Computed values

When NiMnFeSe3 (P21/m) is calculated with r2SCAN+rVV10, the mean Ni Bader volume is 11.8 Å^3, the mean Mn Bader volume is 11.3 Å^3, the mean Fe Bader volume is 12.3 Å^3 and the mean Se Bader volume is 27.7 Å^3.

We ran r2SCAN + spin-orbit coupling on BaPaNbO6 (P-31c) and found that its spin-orbit-induced spin splitting in the valence band is 0.00 meV, its k-linear spin-splitting coefficient of the valence band is 0.00 eV Å, its energy separation of the spin-split conduction bands is 0.00 meV and its CB spin-splitting coefficient α is 0.00 eV Å.

When K3Ac3PaS8 (R-3m) is calculated with r2SCAN+rVV10, the local magnetic moment on Pa is 0.92 μ_B.

When MnCuAl (P4/nmm) is calculated with r²SCAN, the volume is 13.1 Å³ per atom.

We ran r²SCAN on Co3FeSe4 (Cm) and found that its N(EF) is 0.092 per eV per atom.

We ran r2SCAN+rVV10 on Bi7Sb (Cm) and found that its first-neighbor distance r(Bi–Sb) is 2.98 Å and its shortest Bi–Bi distance is 3.06 Å.

We ran r²SCAN on MgNi4In (F-43m) and found that its shortest Ni–Ni distance is 2.40 Å, its first-neighbor distance r(Mg–Ni) is 2.82 Å and its first-neighbor distance r(Ni–In) is 2.82 Å.

When Ta3Nb4Ru (P4/mmm) is calculated with r²SCAN, the second-order elastic constant C11 is 298 GPa, the second-order elastic constant C12 is 168 GPa, the second-order elastic constant C13 is 156 GPa, the second-order elastic constant C33 is 289 GPa, the second-order elastic constant C44 is 57.7 GPa and the second-order elastic constant C66 is 59.9 GPa.

When Ba3GdRu2O9 (P63/mmc) is calculated with r²SCAN, the 5p orbital population per Ba atom (occupied states) is 5.9, the barium 5p band centre (filled states only, valence band top at zero) is -12.17 eV, the 5d orbital population per Gd atom (occupied states) is 1.3, the gadolinium 5d band centre (filled states only, valence band top at zero) is -3.77 eV, the 4f orbital population per Gd atom (occupied states) is 7.1 and the gadolinium 4f band centre (filled states only, valence band top at zero) is -3.11 eV.

When spinel Yb2MnSe4 is calculated with r2SCAN+rVV10, the volume is 26.4 Å³ per atom.

When AuSb5 (C2/m) is calculated with r2SCAN+rVV10, the bulk modulus B is 67 GPa.

When KNbI6 (F-43m) is calculated with r2SCAN+rVV10, the mean Bader charge on potassium atoms is 0.89 e, the mean Bader charge on niobium atoms is 1.81 e and the mean Bader charge on iodine atoms is -0.45 e.

We ran r2SCAN+U on CaMn2O4 (I41/a) and found that its electron effective mass in the ab plane is 6.1 m0 and its electron m* (∥ c) is 3.4 m0.

We ran r2SCAN+rVV10 on C9H10N4O (P-1) and found that its conduction-band density-of-states effective mass is 5.8 m0, its effective density of states at the conduction band edge at 300 K is 3.5e+20 cm⁻³, its spacing of the two lowest CBs is 0.00 eV, its hole eff. mass is 6.4 m0, its mdh* is 7.8 m0 and its effective density of states at the valence band edge at 300 K is 5.5e+20 cm⁻³.

When TiCu4Sn (F-43m) is calculated with r²SCAN, the calculated density is 8.30 g/cm3.

When LiMg3(PO4)(P2O7) (Pnma) is calculated with r²SCAN, the mean Bader charge on lithium atoms is 0.91 e, the mean Bader charge on magnesium atoms is 1.78 e, the mean Bader charge on phosphorus atoms is 3.89 e and the mean Bader charge on oxygen atoms is -1.63 e.